HSE06 at r2SCAN's lattice predicts that Si on Y's site next to a vacancy of O in cubic Y2O3 in Ia-3 (charge +1, C1 symmetry) has an average Si–O bond length over 3 bonds to the defect Si of 1.730 angstrom.